BeZn4S5 [I-4m2] | DFT-HSE06 | effective mass of electrons: 0.24 m₀
trigonal ordered Ga$_{0.25}$Al$_{0.75}$As$_{0.25}$Sb$_{0.75}$ [P3m1, No. 156], (11$\bar{2}$0) face, thickness t = 8.5 Å | sX-LDA | calculated min. direct gap: 1.661 eV